When Sc2YGaSiO8 [Cm] is calculated with PBE0, the calculated energy band gap is 5.80 eV.
We ran GLLB-SC on Na3As-type sodium antimonide (+2.4% biaxial strain in the (11-20) plane, other dimensions held) and found that its calculated energy band gap is 1.69 eV. In experiments on Na3Sb (hexagonal, Na3As type, P63/mmc), the band gap is 1.1 eV (n-type).
When alumina (Al2O3) [R-3] (+2% uniaxial strain along [0001], other dimensions held) is calculated with HSE06 hybrid DFT, the calculated energy band gap is 7.55 eV. In the lab, unstrained Al2O3 (α, R-3c) shows a band gap of 8.7 eV (single crystal).
When In6AlGaS8 [Amm2] (+2.4% biaxial strain in the (010) plane) is calculated with HSE06@PBE, the calculated energy band gap is 1.34 eV.